DFT results

Q: What does r2SCAN with HSE06's shift give for aluminum boron calcium silicon oxide glass (B/(Al+B+Ca+Si) = 0.31, Ca/(Al+B+Ca+Si) = 0.17, Si/(Al+B+Ca+Si) = 0.08) (remark: a learned potential made the glass)?
A: The calculated E_g (Tauc) is 6.52 eV and the real part of the refractive index at 633 nm is 1.594.

Task: estimate the r2SCAN+rVV10 result for Se-Ge-As glass (27 at.% Ge and 15 at.% As, balance Se) (remark: a learned potential made the glass).
Answer: dens. 4.339 g cm⁻³, Young modulus 19.5 GPa, mean coordination number ⟨r⟩ 2.69, mean bond length ⟨d⟩ 2.404 Å and per-atom formation energy -0.151 eV atom⁻¹

Task: estimate the r2SCAN+rVV10 result for indium zinc tungsten oxide glass (Zn/(In+Zn+W) = 0.35, W/(In+Zn+W) = 0.19) (remark: a learned potential made the glass).
Answer: dens. 6.651 g cm⁻³, Young modulus 86.0 GPa, mean cationic coordination number ⟨CN⟩ 5.11, mean bond length ⟨d⟩ 2.050 Å and per-atom formation energy -1.86 eV atom⁻¹

Task: estimate the r2SCAN with HSE06's shift result for amorphous B53Si47 oxynitride with 50% N (remark: a learned potential made the glass).
Answer: calculated E_g (Tauc) 4.68 eV and real part of the refractive index at 633 nm 1.717

Q: What does r2SCAN with HSE06's shift give for aluminum hafnium niobium silicon oxide glass (Hf/(Al+Hf+Nb+Si) = 0.27, Nb/(Al+Hf+Nb+Si) = 0.2, Si/(Al+Hf+Nb+Si) = 0.11) (remark: a learned potential made the glass)?
A: The calculated E_g (Tauc) is 4.41 eV and the real part of the refractive index at 633 nm is 1.909.

Q: What does r2SCAN+rVV10 give for LaAlON glass (24.8 at.% La, 15.8 at.% Al, 56.4 at.% O and 3 at.% N) (remark: a learned potential made the glass)?
A: The dens. is 5.326 g cm⁻³, the Young modulus is 89.5 GPa, the mean cationic coordination number ⟨CN⟩ is 5.66, the mean bond length ⟨d⟩ is 2.288 Å and the per-atom formation energy is -3.43 eV atom⁻¹.

Task: estimate the DFT (r2SCAN) result for titanium lanthanum oxide glass (La/(Ti+La) = 0.46) (remark: a learned potential made the glass).
Answer: static relative permittivity 24.7

Q: What does r2SCAN+rVV10 give for IGTO glass (Sn:In:Ga = 50:36:14) (remark: a learned potential made the glass)?
A: The dens. is 6.610 g cm⁻³, the Young modulus is 124 GPa, the mean cationic coordination number ⟨CN⟩ is 5.69, the mean bond length ⟨d⟩ is 2.084 Å and the per-atom formation energy is -1.80 eV atom⁻¹.

Task: estimate the r2SCAN+rVV10 result for amorphous Zr92Hf8 oxide (remark: a learned potential made the glass).
Answer: dens. 5.830 g cm⁻³, Young modulus 147 GPa, mean cationic coordination number ⟨CN⟩ 6.55, mean bond length ⟨d⟩ 2.135 Å and per-atom formation energy -3.66 eV atom⁻¹

Q: What does r2SCAN with HSE06's shift give for aluminum strontium titanium hafnium oxide glass (Sr/(Al+Sr+Ti+Hf) = 0.16, Ti/(Al+Sr+Ti+Hf) = 0.16, Hf/(Al+Sr+Ti+Hf) = 0.08) (remark: a learned potential made the glass)?
A: The calculated E_g (Tauc) is 4.63 eV and the real part of the refractive index at 633 nm is 1.815.

Q: What does r2SCAN+rVV10 give for tantalum titanium oxide glass (Ta0.94Ti0.06O2.47) (remark: a learned potential made the glass)?
A: The dens. is 7.280 g cm⁻³, the Young modulus is 88.0 GPa, the mean cationic coordination number ⟨CN⟩ is 5.64, the mean bond length ⟨d⟩ is 1.956 Å and the per-atom formation energy is -3.03 eV atom⁻¹.

Task: estimate the DFT (r2SCAN) result for Co-B-Zr glass (7 at.% B and 7 at.% Zr, balance Co) (remark: a learned potential made the glass).
Answer: dens. 8.495 g cm⁻³, mean coordination number ⟨r⟩ 12.3, mean bond length ⟨d⟩ 2.523 Å and per-atom formation energy 0.0305 eV atom⁻¹

Task: estimate the DFT (r2SCAN) result for SiSrON glass (32.9 at.% Si, 3.7 at.% Sr, 51.4 at.% O and 12.1 at.% N) (remark: a learned potential made the glass).
Answer: static relative permittivity 6.13

Task: estimate the a learned potential result for S-Ge glass (22 at.% Ge, balance S).
Answer: dens. 2.265 g cm⁻³, total atomic number density 33.28 atoms/nm³ and average coordination 2.445

Q: What does r2SCAN+rVV10 give for zinc tin indium aluminum oxide glass (Sn/(Zn+Sn+In+Al) = 0.31, In/(Zn+Sn+In+Al) = 0.18, Al/(Zn+Sn+In+Al) = 0.11) (remark: a learned potential made the glass)?
A: The dens. is 5.984 g cm⁻³, the Young modulus is 109 GPa, the mean cationic coordination number ⟨CN⟩ is 5.06, the mean bond length ⟨d⟩ is 2.034 Å and the per-atom formation energy is -1.86 eV atom⁻¹.

Task: estimate the r2SCAN+rVV10 result for In-Ga-Al-O glass (cation ratio In:Ga:Al = 56:29:15) (remark: a learned potential made the glass).
Answer: dens. 5.920 g cm⁻³, Young modulus 116 GPa, mean cationic coordination number ⟨CN⟩ 5.13, mean bond length ⟨d⟩ 2.040 Å and per-atom formation energy -2.05 eV atom⁻¹

Task: estimate the DFT (r2SCAN) result for tantalum hafnium scandium lanthanum oxide glass (Hf/(Ta+Hf+Sc+La) = 0.28, Sc/(Ta+Hf+Sc+La) = 0.21, La/(Ta+Hf+Sc+La) = 0.06) (remark: a learned potential made the glass).
Answer: static relative permittivity 19.7

Task: estimate the r2SCAN with HSE06's shift result for SiBON glass (21.8 at.% Si, 18.5 at.% B, 36.4 at.% O and 23.3 at.% N) (remark: a learned potential made the glass).
Answer: calculated E_g (Tauc) 5.13 eV and real part of the refractive index at 633 nm 1.656

Q: What does r2SCAN with HSE06's shift give for germanium tungsten tellurium oxide glass (Ge0.07W0.05Te0.88O2.05) (remark: a learned potential made the glass)?
A: The calculated E_g (Tauc) is 3.60 eV and the real part of the refractive index at 633 nm is 2.161.

Q: What does r2SCAN with HSE06's shift give for amorphous Al73Si16Ti11 oxide (remark: a learned potential made the glass)?
A: The calculated E_g (Tauc) is 4.51 eV and the real part of the refractive index at 633 nm is 1.714.

Task: estimate the r2SCAN+rVV10 result for Te-As-Se-Sb glass (28 at.% As, 24 at.% Se and 10 at.% Sb, balance Te) (remark: a learned potential made the glass).
Answer: dens. 5.262 g cm⁻³, Young modulus 19.1 GPa, mean coordination number ⟨r⟩ 2.46, mean bond length ⟨d⟩ 2.635 Å and per-atom formation energy 0.0247 eV atom⁻¹

Task: estimate the r2SCAN with HSE06's shift result for aluminum silicon oxide glass (Si/(Al+Si) = 0.35) (remark: a learned potential made the glass).
Answer: calculated E_g (Tauc) 5.98 eV and real part of the refractive index at 633 nm 1.612

Task: estimate the DFT (r2SCAN) result for tantalum barium aluminum oxide glass (Ba/(Ta+Ba+Al) = 0.3, Al/(Ta+Ba+Al) = 0.2) (remark: a learned potential made the glass).
Answer: static relative permittivity 14.4

Q: What does DFT (r2SCAN) give for Se-Ge-Sb-As glass (26 at.% Ge, 13 at.% Sb and 5 at.% As, balance Se) (remark: a learned potential made the glass)?
A: The static relative permittivity is 15.3.

Task: estimate the r2SCAN with HSE06's shift result for amorphous B50Si50 oxynitride with 45% N (remark: a learned potential made the glass).
Answer: calculated E_g (Tauc) 5.19 eV and real part of the refractive index at 633 nm 1.675

Q: What does r2SCAN+rVV10 give for hafnium tantalum oxide glass (Hf0.88Ta0.12O2.06) (remark: a learned potential made the glass)?
A: The dens. is 9.312 g cm⁻³, the Young modulus is 145 GPa, the mean cationic coordination number ⟨CN⟩ is 6.41, the mean bond length ⟨d⟩ is 2.095 Å and the per-atom formation energy is -3.63 eV atom⁻¹.

Task: estimate the DFT (r2SCAN) result for amorphous In54Zn38Sn8 oxide (remark: a learned potential made the glass).
Answer: static relative permittivity 14.9

Task: estimate the r2SCAN with HSE06's shift result for aluminum zirconium tantalum oxide glass (Zr/(Al+Zr+Ta) = 0.31, Ta/(Al+Zr+Ta) = 0.29) (remark: a learned potential made the glass).
Answer: calculated E_g (Tauc) 5.05 eV and real part of the refractive index at 633 nm 1.983

Q: What does r2SCAN with HSE06's shift give for ITZO glass (In:Sn:Zn = 39:39:22) (remark: a learned potential made the glass)?
A: The real part of the refractive index at 633 nm is 2.103.

Task: estimate the r2SCAN with HSE06's shift result for La-Al-O glass (cation ratio La:Al = 56:44) (remark: a learned potential made the glass).
Answer: calculated E_g (Tauc) 5.49 eV and real part of the refractive index at 633 nm 1.908

Task: estimate the r2SCAN with HSE06's shift result for Ge-S-Se glass (40 at.% S and 18 at.% Se, balance Ge) (remark: a learned potential made the glass).
Answer: real part of the refractive index at 1550 nm 2.698

Q: What does r2SCAN+rVV10 give for B0.7N0.3:H glass (30 at.% H, 2.651 g/cc) (remark: a learned potential made the glass)?
A: The Young modulus is 434 GPa, the mean coordination number ⟨r⟩ is 4.74, the mean bond length ⟨d⟩ is 1.639 Å, the per-atom formation energy is -0.192 eV atom⁻¹ and the hydrostatic pressure P is 30 GPa.